DFT results

crystal, space group, system, functional, volume [Å^3/atom]
ordered In0.6Ga0.4As, I-4m2, (100) plane strained biaxially by -0.5%, PBE, 27.0